First-principles data

When the (110) surface of Sr3NiAu in C2/m (12.0 Å film) is calculated with r2SCAN, the mean distance to the closest neighbouring atom is 2.843 angstrom, the slab thickness d between the centres of the outermost atoms is 11.18 angstrom and the shortest interatomic distance is 2.213 angstrom. When a two-dimensional (2D) nanosheet of monoclinic TeSe₂ in C2 (number of layers: 1) is calculated with HISS, the CBM depth below vacuum is 3.38 eV. We ran PBEsol on cubic NbMo₃ (110) in Fm3̄m (6.7 Å thick) and found that its surface energy is 3.15 J/m^2. We ran HSE06 on the (0001) surface of Nb4Rh in R-3m (13.8 Å film) and found that its density of states within about 0.2 eV of the Fermi energy is 0.606 states/eV per atom. We ran PET-OMat-S (machine-learned potential) on a neutral In vacancy (site 3 of 4) in In4N3As in P3m1 (32-atom cell, from the pure elements) and found that its E_f is 0.00 eV. We ran HISS+SOC on monoclinic Ba₄Bi₂S (010) in C2/m (9.6 Å thick) and found that its CBM depth below vacuum is 1.92 eV. We ran PET-OMat-S (machine-learned potential) on tetragonal Ti₂VSn in P4/mmm and found that its K_0 is 115 GPa. We ran r2SCAN on monoclinic Sn₆Te₂Se₃ in C2 and found that its D_calc is 6.191 g cm⁻³, its mean distance to the closest neighbouring atom is 2.891 angstrom, its a-axis lattice constant is 6.998 angstrom, its lattice parameter b is 13.70 angstrom, its unit cell dimension c is 7.333 angstrom and its β (conventional cell) is 113.3 degrees. When orthorhombic TaMoS₂Se₂ in Pmc2₁ is calculated with HSE06+D3(BJ) (remark: doubtful: it includes the strain energy of another functional's geometry), the ΔH_f is -0.97 eV atom⁻¹. We ran HSE06 on an Ag dopant on a Cu site in hexagonal MgCu₂In in P6₃/mmc (1/12 substitution) and found that its substitutional energy is 0.06 eV. We ran r2SCAN on a Bi dopant on a Mg site in orthorhombic ordered Mg₀.₅Cd₀.₅Te in Pmc2₁ (1/8 substitution) and found that its a-axis lattice constant is 4.639 angstrom, its lattice parameter b is 8.021 angstrom, its unit cell dimension c is 7.594 angstrom, its ⟨d⟩ from the doped site to its 4 NNs is 3.151 angstrom and its volume change per atom is 2.284 %. When monoclinic MgCdZn₂Se₄ in Cm is calculated with SOGGA, the calculated band-gap energy is 0.85 eV. We ran r2SCAN on the (11-20) surface of RbCrSe2 in R-3m (5.7 Å film) and found that its mean distance to the closest neighbouring atom is 2.719 angstrom, its slab thickness d between the centres of the outermost atoms is 5.092 angstrom and its shortest interatomic distance is 2.431 angstrom. We ran HSE06 on åkermanite (Ca₂MgSi₂O₇) and found that its a-axis lattice constant is 7.835 angstrom and its unit cell dimension c is 5.006 angstrom. When Ca2MgSi2O7 (P-421m) is measured, a = 7.84, c = 5.015 Å (åkermanite). When monoclinic BaSeS in Cc is calculated with optB88-vdW, the v_t (polycrystal) is 1.727 km s⁻¹ and the elastic-constant Debye temperature T_D is 181.2 K. When the neutral O self-interstitial in triclinic NiCO₅ in P1 (simulation box of 35 atoms) is calculated with rVV10 (remark: doubtful: a missing or small moment may come from starting with too little spin, or none), the calculated widest band gap in the vicinity of the Fermi level is 0.548 eV and the calculated occupied-unoccupied gap is 0.548 eV.